[rev-vdW-DF2] 1,2,4-triazole adsorbed on bare W(110), coverage 0.88 per nm², intact: shortest N_ads–W_surf bond distance = 2.12 Å
[LDA on r2SCAN+rVV10 geometries] substrate-free HfO₂ film 8 cation layers thick, cut parallel to the (010) plane of the monoclinic P21/c crystal, clean surface (remark: not checked against measurements): surface energy per unit area (mean of both faces) = 1.75 J/m^2, energy difference E − Em (m: bulk monoclinic P21/c phase) = 359.8 meV per cation, abs. face-to-face vacuum-level offset = 0.00 eV
[r2SCAN on r2SCAN+rVV10 geometries] amorphous SiO₂ surface at a coverage of 4.1 Si-CH₃ groups per nm², intact adsorbed (3-aminopropyl)triethoxysilane, surface coverage 0.69 nm⁻² (remark: one small patch, and a learned potential made the glass): adsorbate-induced VL shift vs. the surface before adsorption = -0.23 eV
[HSE06 ΔSCF on r2SCAN+rVV10 geometries] hydroxylated hexagonal La2O3(0001), with 10.0 OH per nm², C atom (in C3H9Si; bonded to 3 H and Si; one of 3 alike) of the adsorbed product of the step O-H* + SiMe3(NMe2) → O-SiMe3* + HNMe2, coverage 0.83 per nm² (remark: not checked against measurements; one of several forms of this termination; the surface is metastable, as it has a lower form; the product may have lower forms; a little less sure, as it converged slowly): C 1s core-level shift relative to C bonded to 3 H and one Si in gas-phase SiMe3(NMe2) = -1.48 eV
[r2SCAN+rVV10] Nb(110) with 3.3×10¹⁴ Cl/cm² on its terrace, etch step *NbOCl2 + *Cl → NbOCl3(g) (the Nb is an adatom, and takes Cl from the terrace), A = 1.23 nm² per surface cell (remark: the saddle may be that of another motion): Nb-Cl separation at the saddle point (bond formed in the reaction) = 3.76 Å, Nb–Cl distance at the saddle point, shorter of two bonds broken by the reaction = 2.57 Å, Nb–Cl distance at the saddle point, longer of two bonds broken by the reaction = 3.75 Å, lower-bound estimate of the imaginary harmonic frequency at the transition state = 89 1/cm
[r2SCAN+rVV10] bare Co(0001), reaction Hacac → C5H7O2* + H* (by C-H scission; Hacac = acetylacetone (enol)), 0.84 nm² cell (remark: not checked against measurements): ΔEr for forming the adsorbed products from the non-interacting reactants, with the surface annealed = -1.69 eV
[DFT-r2SCAN] low-density non-crystalline InGaZnO₄ (mass density 5.53 g/cm³), O atom (bonded to 1 In and 2 Zn; 3.51 Å from the defect) at interstitial H (charge -1; as a hydroxyl; nearest metals Zn at 2.5 Å, Zn at 2.5 Å, Zn at 2.7 Å, Zn at 3.2 Å and Zn at 3.6 Å) (remark: not checked against measurements; a learned potential made the glass; it may ionize in a larger cell; metals trap two of the electrons, and in HSE06 such forms are almost never as stable as charge +1; includes a lasting rearrangement of the glass; without the cell's charged background, about 0.2 eV higher per unit of positive charge; with the core hole its sign may differ): initial-state oxygen 1s core-electron binding energy minus its mean value in the film without defects = -0.43 eV, initial-state ΔBE(O 1s) vs. the same atom without the defect = -0.12 eV
[scalar-relativistic r2SCAN] isolated neutral Mn–Co atom pair, state: lowest found, energy reference: free atoms (remark: not checked against measurements): pair potential V(r) at r = 0.6 Å = 563.6 eV, pair potential V(r) at r = 0.7 Å = 305.0 eV
[DFT-r2SCAN] (1 0 11)[010] symmetric tilt GB in C11b-structure WSi₂ (remark: not checked against measurements): grain boundary energy = 2.337 J/m^2, area-normalised excess volume = 0.35 Å
[r2SCAN+rVV10] ZnF2(110) with one added ZnF2 unit, reaction Zn* + F* + Sn(acac)2(g) → Zn(acac)* + SnF(acac)(g) at the added Zn atom (originally bonded to 5 F), 1.65 nm² cell (remark: not checked against measurements): ligand uptake energy (negative = exothermic) = -1.16 eV
[optB88-vdW//rev-vdW-DF2] the reaction Ti(N(CH3)2)2(CH3)Cl* + H* → Ti(N(CH3)2)2Cl* + CH4* on Al-terminated Al3Ti(110) (remark: this method puts whole depositions too far uphill): reaction energy for separately adsorbed reactants and products = -0.60 eV
[PBEsol on r2SCAN geometries] amorphous BN (sp²-bonded) containing one interstitial Al atom, charge: +1, configurational average over supercells (remark: not checked against measurements; the glass is a bond-switching model; an electronic state is unsure; may be too low, as a lower state was found; a lower path may be missing): overall barrier to travel 10 Å from the most stable position = 4.60 eV
[r2SCAN + Boltzmann transport with a constant mean free path] SrNbO3 [Pnma], r2SCAN structure, axes a < c < b (remark: this method missed its lab check): low-field Hall coefficient R0 for H ∥ a at T = 295 K = -3.07 ×10⁻¹⁰ m³/C, 295 K ordinary Hall coeff. (low field, B along b, − for electrons, + for holes) = -3.12 ×10⁻¹⁰ m³/C, normal Hall coefficient at 295 K in a weak magnetic field parallel to c (negative for n-type conduction) = -3.04 ×10⁻¹⁰ m³/C, ordinary Hall effect (OHE) coefficient averaged over orientations at 295 K (weak field, negative for electrons) = -3.08 ×10⁻¹⁰ m³/C
[r2SCAN on r2SCAN+rVV10 geometries] clean Si(100)-p(2×2) surface with asymmetric dimers, Cl atom (in AlCl2; bonded to Al; one of 2 alike) of reacted AlMeCl2 (split into AlCl2 (on Si) and CH3 (on Si)), surface coverage 0.85 nm⁻² (remark: other products may be lower): ground-state Bader charge of Cl = -0.80 e, Bader atomic charge q(Cl) in the core-hole final state, hole charge counted = -0.01 e, extra electrons in the adsorbate's Bader volumes with the core hole relative to the ground state (overestimate of charge transfer) = 0.36, spread of the Cl 2p3/2 initial-state shifts across like atoms (highest minus lowest) = 0.16 eV
[r2SCAN+rVV10//rev-vdW-DF2] elementary step SiI₃OH* + * → SiI₃* + OH* on Si-terminated Mo₃Si(110) (remark: not checked against measurements): reaction energy for separately adsorbed reactants and products = 0.09 eV
[r2SCAN-D4//ωB97X-D3(BJ)] the gas-phase dissociative ionization e⁻ + Ga(OH) → Ga⁺ + OH + 2 e⁻ (remark: not checked against measurements): thermodynamic threshold energy at 0 K = 10.78 eV
[DFT-PBEsol] Si monovacancy on C40 NbSi₂(10-10) with Si termination, surface atoms displaced to the lowest-energy structure found in the as-cut cell (remark: the same calculation in r2SCAN missed its lab check on pure metals' adatoms): migration barrier parallel to [010] = 1.04 eV, Q∥ (E_f + Em) for diffusion parallel to [010], stoichiometric crystal at 300 °C = 1.24 eV, migration energy barrier transverse to [010] = 2.42 eV, diffusion activation energy normal to [010], including the defect formation energy, for the stoichiometric crystal at 300 °C = 2.61 eV
[r2SCAN with semicore states] non-crystalline In₂O₃, O atom (bonded to 4 In at 2.12 to 2.57 Å), melt-quench model no. 4, without defects (remark: such values missed their lab check; a learned potential made the glass): ¹⁷O quadrupole coupling constant (C_Q) = 2.21 MHz
[PBEsol on HSE06 geometries] beta-Si₃N₄, Si_{N} defect, charge 0, spin 1/2, on the N site with 3 Si at a mean 1.73 Å, about C3h symmetry, nucleus: Si with 3 N at 1.72 to 1.73 Å and 1 Si at 2.12 Å, 2.12 Å from the atom with the most spin, mean of 3 alike (remark: this charge is never the stable one; the isotropic part lacks core polarization): isotropic hyperfine interaction with the ²⁹Si nucleus = 25.6 MHz, A_dip(²⁹Si) (A∥ = A_iso + 2A_dip) = 1.58 MHz
[r2SCAN-D4//ωB97X-D3(BJ)] gas-phase dissociation Si(iBu)F3 → Si(iBu)F2 + F (remark: not checked against measurements): BDE(0 K) = 6.89 eV
[rev-vdW-DF2 on r2SCAN+rVV10 geometries] isolated Cs atom on defective free-standing ML 1H-MoSe₂ (one V_Se, upper Se sublayer) (remark: not checked against measurements): activation energy for passing through the sheet from above, starting from the landing site = 9.26 eV, activation energy for passing through the sheet from below, starting from the landing site = 8.79 eV
[rev-vdW-DF2] Cl ligand transfer (C5H5)TiCl3(a) + AlCl₂(a) → (C5H5)TiCl2(a) + AlCl₃(a) on the γ-TiAl(110) facet terminated by aluminum (remark: this method puts whole depositions too far uphill): reaction energy for separately adsorbed reactants and products = -1.02 eV
[PBEsol on r2SCAN+rVV10 geometries] substrate-free ZrO₂ film 2 cation layers thick, cut parallel to the (111) plane of the monoclinic P21/c crystal, after adsorption of 4 H₂O per 49 Å² on each of the two surfaces (remark: not checked against measurements): energy with respect to the bulk monoclinic (P21/c) phase and isolated H₂O at 0 K = -177.5 meV per cation
[B3LYP-D4/C-PCM with 12 explicit outer waters] [Ge(C₂H₃O₂)(C₂H₄O₂)(OH)₃] in aqueous solution, trigonal bipyramidal, singlet, ligand bound by 2 carboxyl O, protonated at carboxyl O; ligand, in any protonation state: acetate: average Ge–O(carboxyl) bond length = 1.995 Å, mean Ge–OH bond distance = 1.784 Å, total number of HBs donated to the outer solvating waters = 2, hydrogen-bond number NHB (donor: outer waters, acceptor: solute) = 4